Calculated properties

HSE06 ΔSCF on r2SCAN+rVV10 geometries gives a surface Zr atom (bonded to 6 O, and to O and C of the adsorbate; 1.3 Å below the adsorbate-free surface's top heavy atom) beside intact adsorbed CO2 on OH-terminated m-ZrO2(-111) (4.5 bridging OH nm⁻²) (adsorbate coverage of 0.75 per nm²) (remark: its lab check passed, but had no case like this; a bond of the surface opens; less sure for a transition metal in a compound) a XPS chemical shift of Zr 3d5/2 from the substrate component of 0.44 eV.